A surface Hf atom (bonded to 6 O, and to O of the adsorbate; 3.0 Å below the adsorbate-free surface's top heavy atom) beside intact adsorbed H2O2 on a-HfO2 (6.7 OH/nm²) (coverage 0.84 per nm²) was studied in PBEsol ΔSCF on r2SCAN+rVV10 geometries (remark: its lab check passed, but had no case like this; one small patch, and a learned potential made the glass; its calibration, in a metal, may not carry over; less sure for a transition metal in a compound), where its core-level Hf 4f7/2 binding energy (from the vacuum level of the adsorbate-free surface, calibrated to one measured line) equals 20.52 eV. A Hf atom (in Cl3Hf; bonded to 3 Cl, and to 2 O of the surface) of the adsorbed product of the step O-H* + HfCl4 → O-HfCl3* + HCl on hydroxylated α-quartz SiO2(0001) (9.7 geminal OH/nm²) (coverage 0.70 per nm²) was studied in HSE06 ΔSCF on r2SCAN+rVV10 geometries (remark: its lab check passed, but had no case like this; its calibration, in a metal, may not carry over; the product may have lower forms; less sure for a transition metal in a compound), where its core-level Hf 4f7/2 binding energy (from the vacuum level of the adsorbate-free surface, calibrated to one measured line) equals 23.14 eV.